Calculated properties

[PBEsol] CoAl7 (Fm-3m, #225), fixed CoPd7 cell: net spin moment = 0.00 Bohr magnetons per atom
[rSCAN] SrPt3Sn2 (P6/mmm, #191): E_f = -0.68 eV/atom
[r²SCAN+D3(BJ)-ATM] ScZn2SbO6 (R3, #146): V/N = 11.0 Å³/atom
[HSE06] LiCu2VSe4 (P-42m, #111): computed minimum vertical band gap = 1.794 eV
[HSE06] CuHg2AlSe2S2 (Fmm2): hole conductivity effective mass (directional harmonic mean) = 0.291 m0, ΔH_mix relative to CuHg2AlS4 (I-42m) and CuHg2AlSe4 (I-42m) = 7.347 meV/atom
[GW (G₀W₀@PBEsol)] MgCd3S4 (I-42m, #121): computed energy gap = 2.59 eV
[AM05] TiTaSi2 (P2/m, #10) (remark: doubtful: it includes the strain energy of another functional's geometry): E_f = -0.30 eV/atom
[PET-MAD-S 1.6 (machine-learned potential)] Mg3CdPd6Si2 (R3m): V/N = 16.2 Å³/atom